DFT results

ordered CdSe$_{0.25}$Te$_{0.75}$ (space group P$\bar{4}$m2), in the Hg$_{4}$SeTe$_{3}$ lattice by PBEsol0 => theoretical minimum vertical band gap 1.840 eV